First-principles data

Task: estimate the optB88-vdW result for PdPtNi4B2 [Amm2] ((001)-plane biaxial strain: -0.8%).
Answer: density of states within about 0.2 eV of the Fermi level 0.626 states/eV per atom

Task: estimate the LDA (VWN) result for copper peroxide [I4_1/amd].
Answer: density of states within about 0.2 eV of the Fermi level 0.974 states/eV per atom

Q: What does SOGGA give for B3N2As [Fmm2]?
A: The density of states within about 0.2 eV of the Fermi level is 0.134 states/eV per atom.

Q: What does r2SCAN+SOC give for SrPdAgAsSb [P4/nmm]?
A: The density of states within about 0.2 eV of the Fermi level is 0.412 states/eV per atom.

Q: What does OFR2 give for Zr2Sn [I4/mmm]?
A: The density of states within about 0.2 eV of the Fermi level is 0.735 states/eV per atom and the energy relative to the I4/mcm structure is -33.84 meV/atom.

Task: estimate the MS-PBEl result for CdHfRh4Zn2 [P4/mmm].
Answer: density of states within about 0.2 eV of the Fermi level 0.354 states/eV per atom

Q: What does r2SCAN give for FeTi2Si2 [P4/mbm] ((100) in-plane biaxial strain of +1.5%, no out-of-plane cell relaxation)?
A: The density of states within about 0.2 eV of the Fermi level is 0.441 states/eV per atom, the spin polarisation near the Fermi level is -19.80 % and the largest spin moment on one atom is 2.367 μB.

Task: estimate the BLYP result for K2BaIrO5 [Immm] (at 2 GPa).
Answer: density of states within about 0.2 eV of the Fermi level 0.698 states/eV per atom